Simulation summary

DD-PBE0 on HSE06 geometries predicts that Sn on Ga's site next to a vacancy of Ga in beta-Ga2O3 (C2/m) (charge 0, spin 1, on the Ga site with 4 O at a mean 1.84 Å and the Ga site with 4 O at a mean 1.84 Å, about C2h symmetry, nucleus: Ga with 6 O at 1.92 to 2.08 Å, 1.98 Å from the atom with the most spin, mean of 4 alike) (remark: the isotropic part lacks core polarization) has an A_iso(⁶⁹Ga) of -41.5 MHz and a b(⁶⁹Ga) (axial hf term, A∥ = a + 2b) of -0.30 MHz.
HSE06 predicts that Sc on Ga's site next to a vacancy of Ga in wurtzite GaN (P63mc) (charge 0, spin 3/2, about Cs symmetry, nucleus: Ga with 4 N at 1.93 to 1.94 Å, 1.94 Å from the atom with the most spin, mean of 2 alike) (remark: the isotropic part lacks core polarization) has an A_iso(⁶⁹Ga) of -32.0 MHz and a b(⁶⁹Ga) (axial hf term, A∥ = a + 2b) of 1.24 MHz.